Computed values

Within LDA, Pt2RhAl3 (P4/mmm) is found to have an electronic density of states near the Fermi level (within about 0.2 eV) of 0.405 states/eV per atom.
InAl2N2P (P3m1) was studied in WC, where its electronic density of states near the Fermi level (within about 0.2 eV) equals 0.074 states/eV per atom.
Within LDA, YScCSe (P63mc) is found to have an electronic density of states near the Fermi level (within about 0.2 eV) of 0.096 states/eV per atom.
Within WC, MnMoPtNi (Pmmm) (on the lattice of VMoPtNi) (remark: doubtful) is found to have an electronic density of states near the Fermi level (within about 0.2 eV) of 0.802 states/eV per atom, an average v_F of 2.584 10⁵ m/s, a spin polarisation of the electronic states near the Fermi level of -24.35 % and a largest local spin magnetic moment μ_spin of 2.283 Bohr magnetons.
Within HSE06, Co3AgCu2Au2 (R3m) is found to have an electronic density of states near the Fermi level (within about 0.2 eV) of 0.289 states/eV per atom, a spin polarisation of the electronic states near the Fermi level of -18.39 % and a largest local spin magnetic moment μ_spin of 2.099 Bohr magnetons.
Ta2FeZn (P4/mmm) was studied in LDA, where its electronic density of states near the Fermi level (within about 0.2 eV) equals 0.814 states/eV per atom, its average v_F equals 3.118 10⁵ m/s, its modulus of rigidity (Hill average) equals 89.96 GPa, its Hill-averaged Young's modulus equals 238.2 GPa, its elastic stiffness coefficient c11 equals 365.0 GPa and its elastic stiffness coefficient c12 equals 160.9 GPa.
Ti2WAl2 (C2/m) (at 5 GPa) was studied in PBEsol, where its electronic density of states near the Fermi level (within about 0.2 eV) equals 0.678 states/eV per atom.
Within PBEsol+SOC, NdBi2O4Cl (P4/mmm) (remark: doubtful: the average over energy may be far from the value at the Fermi level itself, and can even change the other way) is found to have an electronic density of states near the Fermi level (within about 0.2 eV) of 0.808 states/eV per atom.
Within PBEsol, Ti4Mo3 (Cm) (at 5 GPa) is found to have an electronic density of states near the Fermi level (within about 0.2 eV) of 1.157 states/eV per atom.
Within r2SCAN+rVV10, Mn2MoN (P-6m2) is found to have an electronic density of states near the Fermi level (within about 0.2 eV) of 0.733 states/eV per atom, an average v_F of 2.707 10⁵ m/s, a spin polarisation of the electronic states near the Fermi level of -10.89 % and a largest local spin magnetic moment μ_spin of 2.066 Bohr magnetons.
Within r2SCAN+SOC, hafnium sesquioxide (Hf2O3) (C2/m) is found to have an electronic density of states near the Fermi level (within about 0.2 eV) of 0.324 states/eV per atom.
Within MS0, LaTiAl2O6 (P-3m1) is found to have an electronic density of states near the Fermi level (within about 0.2 eV) of 0.321 states/eV per atom, a spin polarisation of the electronic states near the Fermi level of 100 % and a largest local spin magnetic moment μ_spin of 0.921 Bohr magnetons.
Within LDA, RhCu3Al3 (R3m) is found to have an electronic density of states near the Fermi level (within about 0.2 eV) of 0.396 states/eV per atom.
Within PBEsol+SOC, Cr2WCo5 (Cmmm) (remark: doubtful) is found to have an electronic density of states near the Fermi level (within about 0.2 eV) of 1.305 states/eV per atom, a largest local spin magnetic moment μ_spin of 1.087 Bohr magnetons and a maximum absolute m_orb over all atomic sites of 0.062 Bohr magnetons.
Within PBEsol, FeZnSn2O6 (R3) is found to have an electronic density of states near the Fermi level (within about 0.2 eV) of 0.508 states/eV per atom, a spin polarisation of the electronic states near the Fermi level of -95.58 % and a largest local spin magnetic moment μ_spin of 3.562 Bohr magnetons.
Within BLYP, CuFe3PtNi (Pm) is found to have an electronic density of states near the Fermi level (within about 0.2 eV) of 0.855 states/eV per atom, a spin polarisation of the electronic states near the Fermi level of -57.36 % and a largest local spin magnetic moment μ_spin of 2.638 Bohr magnetons.